Simulation summary

Crystal  Space group  Functional  Result  measured
NpOF₂  #186  r2SCAN+rVV10  volume 11.9 Å³ per atom  -
cubic BaSO₄  -  DFT-PBE  density 3.84 g/cm³; cohesive energy 5.00 eV/atom  BaSO4 (Pnma): cohesive energy = 2929 kJ/mol (298.15 K, enthalpy of atomisation at 298 K); BaSO4 (barite, Pnma): density = 4.43 g/cm³
ZnIr₂Te₂Se₂  #109  DFT-r2SCAN  density 8.89 g/cm³; energy above competing phases 86 meV/atom; cohesive energy 4.01 eV/atom  -
Cs₂Nb₃O₅Cl₇  #15  r2SCAN+rVV10  calculated band gap 2.85 eV  -